First-principles data

LDA on r2SCAN+rVV10 geometries predicts that Sc-for-Zr substitution at the (010)-plane 180° ferroelectric domain wall in o-phase (Pca2_1) ZrO2 (with the tetragonal pattern reversed and the polar layers in register, which is locally Pbca, charge -1, defect at (0, 0, 0) of the non-polar parent's cell, one defect per 54 Å² of wall, wall moving with oxygen crossing the cation plane) (remark: not checked against measurements; uncorrected for its images' field, which can attract the wall) has a barrier to the wall stepping through the defect in the more favorable direction of 0.722 eV, an energy barrier for the domain wall to step through the defect in the harder direction of 0.723 eV, a largest overall uphill energy for the domain wall to get past the defect, easier of the two directions of 0.722 eV and an overall barrier to wall passage through the defect, higher-barrier direction of 0.723 eV.